With harmonic transition-state theory on optB88-vdW//rev-vdW-DF2, we obtain for the reaction Cu(iPr-amd)* → Cu(CH3CH(CH2)NC(CH3)NCH(CH3)CH3)* + H* on Al-terminated θ-CuAl2(001) precovered with 6.6 CH3 per nm² (1.83 nm² cell, iPr-amd: N,N'-diisopropylacetamidinate) (remark: the same calculation in rev-vdW-DF2 missed its lab check on clean surfaces' barriers; the surface itself rearranges; the layer rearranges into a higher form than its reference, and a lower one may exist; may be too fast, as any rise to the separated fragments isn't counted) a decadic logarithm of the forward rate coefficient in s⁻¹ at 200 °C of -6.1, a decadic logarithm of the forward rate coefficient in s⁻¹ at 300 °C of -2.8, a decadic logarithm of the forward rate coefficient in s⁻¹ at 400 °C of -0.5 and a log10 γ (reaction probability per gas-phase collision with the surface, no blocking by the layer, 300 °C) of 0.0.

Calculations on an O atom (neighbours Zn at 1.96 Å (which has 4 O), Zn at 2.02 Å (5 O), In at 2.13 Å (6 O), In at 2.16 Å (6 O)) in amorphous mixed oxide of indium, gallium and zinc in the atomic proportions 5:1:3 (quenched sample no. 2, free of defects, convolved with a 1 eV broadening function, energies calibrated on the observed peak of ZnO) with r2SCAN with a full core hole (remark: not checked against measurements; a learned potential made the glass) yield an oxygen K-edge photoabsorption cross section at peak 1 of 2 of 0.86 Mb and a peak absorption cross section at the oxygen K edge (2nd peak out of 2) of 0.99 Mb.

With optB88-vdW//rev-vdW-DF2, we obtain for the reaction TiF4(g) + 3 SiCl4(g) + 6 H2(g) → TiSi2(s) + SiF4(g) + 12 HCl(g) (remark: this method missed its lab check, putting depositions too far uphill) a ZPE-uncorrected reaction energy (electronic energies only) of 8.71 eV, a Gibbs free energy change at 200 °C for gaseous reactants and products each at 1 bar of 6.49 eV, a Gibbs free energy change at 300 °C for gaseous reactants and products each at 1 bar of 6.02 eV and a Gibbs free energy change at 400 °C for gaseous reactants and products each at 1 bar of 5.55 eV.

Calculations on Al_B–V_N complex in free-standing monolayer h-BN with r2SCAN+rVV10 (remark: a lower bound, as the guest's own compounds aren't counted; not checked against measurements) yield a defect formation energy in the neutral charge state, B-rich limit, bulk fcc Al as the Al reservoir of 4.81 eV and a defect formation energy in the neutral charge state, N-rich limit, bulk fcc Al as the Al reservoir of 4.81 eV.

With ωB97M-V/SMD//B3LYP-D4, we obtain for the second intermediate in the aqueous cleavage of the In-O bond of In(OH)2(H2O)-OGa(OH)2(H2O) (a cluster model of an oxide of In, Ga, Zn or Sn, such as IGZO or ITO) by HF2⁻ (3 further explicit waters, etchant at 1 mol/L, a path on which the metal first binds the new group; at this point: with the bond whole and a new group other than water on the metal) an In(central)–O(leaving) Wiberg index of 0.33, a partial charge on the central In from IAO population analysis of 1.60 e and an IAO-derived partial atomic charge on the O being displaced of -0.88 e.

Calculations on amorphous indium zinc oxide (In:Zn = 5:1 in atomic ratio) with interstitial hydrogen (q = -1, H–In = 1.74 and 1.83 Å, nearest O at 2.52 Å from H) with r²SCAN (remark: a learned potential made the glass; this method's wavenumbers just missed their lab check) yield a frequency of the highest harmonic H mode of 2060 1/cm and a net Bader charge of H of -0.43 e.

Calculations on loss of C₆H₆ from gas-phase W(C₆H₆)₂⁺ to form W(C₆H₆)⁺ with ωB97M-V//ωB97X-D3(BJ) (remark: not checked against measurements) yield a ΔE of dissociation at 0 K of 4.79 eV.

With ωB97M-V/SMD//B3LYP-D4, we obtain for the aqueous cleavage of the Si-C bond of Si(CH2SiH3)2F-CH2SiH3 (a cluster model of SiC or SiCO) by acid hydrolysis with H3O⁺ (3 further explicit waters, etchant at 1 mol/L, direct path with no adduct) (remark: this method missed its lab check; no saddle was found, so a constrained structure stands in for it; probably too high, as the hydronium must stay beside the bond) a Gibbs energy of the second transition state relative to the separated reactants (Si-O forms, Si-C breaks and H transfer, 25 °C) of 164.6 kJ/mol.

Calculations on O incorporated on the N sublattice (O_N) in alpha-trisilicon tetranitride (Wyckoff position 6c, coordinated by 3 Si at an average distance of 1.73 Å) with DD-RSH-CAM (remark: this method missed its lab check) yield a (+/−) level relative to the valence band maximum of 4.78 eV and a (+/−) level's depth below the conduction band minimum of 2.47 eV.

With RPA@PBEsol//r2SCAN+rVV10, we obtain for Mo(CO)₆ on mono-H-terminated Si(100)-(2×1), both dimer atoms carrying one H each (intact molecule, surface coverage 0.85 nm^-2) (remark: not checked against measurements) an adsorption energy (negative if bound) of -0.35 eV.

With PBEsol on r2SCAN+rVV10 geometries, we obtain for an unsupported 6-cation-layer (001) slab cleaved from ferroelectric o-HfO₂ (Pca21) (polar axis along c, uptake of 1 HF per face per 26 Å² cell, face polarity as cut) (remark: not checked against measurements; the film left that phase as it relaxed, and what it became depends on the search; rough, as the bare film leaves this phase) an energy of adsorption on the initially bare film, per HF (negative when energetically favoured) of -2.034 eV.

With HISS, we obtain for a Si dangling bond (back-bonded to two Ge and one O) near the HfO₂/SiO₂/Si₀.₇₅Ge₀.₂₅(001) interface with Si₀.₇₅Ge₀.₂₅ strained to Si (0.4 Å into the Si0.75Ge0.25 from interface 4, the lower (001) face of Si0.75Ge0.25 against SiO2, total charge +1, reaction: Si-H + H on an anion → bare Si + H2) (remark: one path at one site in one model; the same calculation in HSE06 missed its lab check) a reverse barrier of 0.69 eV.

Calculations on interstitial H (Hᵢ) in aluminium (Fm3̄m) with LAK + defect scattering theory yield a dilute-limit defect resistivity per at.% of 0.911 μΩ cm per at.%.

With r2SCAN+rVV10, we obtain for Pca21 Y:ZrO₂ (6.25% Y on the cation sublattice, 1.56% compensating V_O on the O sublattice, dopants filling adjacent (001) cation planes in sequence) (zero external stress, Zr₃₀Y₂O₆₃ periodic cell, one domain, index 1 for the long axis and 3 for the polar axis, pointing along P relative to fluorite) (remark: not checked against measurements) an e33 of -0.83 C/m², an e31 of -0.66 C/m², an e32 of -1.78 C/m², an e15 of -0.06 C/m² and an e24 of 0.95 C/m².

Calculations on the aqueous cleavage of the Zr-O bond of Zr(OH)3-OZr(OH)3 (a cluster model of ZrO2) by F⁻ (3 further explicit waters, etchant at 1 mol/L, a path on which the metal first binds the new group) with r2SCAN-D4/SMD//B3LYP-D4 (remark: this method missed its lab check; the metal has fewer neighbors than in many solids, so may react far more easily than its film; the metal may hold too few waters; ωB97M-V's barriers on metals are below measured ones; forms with a further bridge, which can be much lower, were left out) yield an overall free-energy barrier ΔG‡ (25 °C, largest climb from the reactants or any earlier minimum, even an off-pathway one) of 49.8 kJ mol⁻¹ and a lg(k/s⁻¹) per bond from Eyring theory at 25 °C and c(etchant) = 1 mol/L of 4.1.

With detailed balance with unit sticking on r2SCAN+rVV10//rev-vdW-DF2, we obtain for HCN surface species on a CoSi₂(111) slab with silicon termination (remark: the same calculation in rev-vdW-DF2 missed its lab check on binding energies) a log10 k_des (s⁻¹) at 200 °C of 0.4, a log10 k_des (s⁻¹) at 300 °C of 3.3 and a log10 k_des (s⁻¹) at 400 °C of 5.3.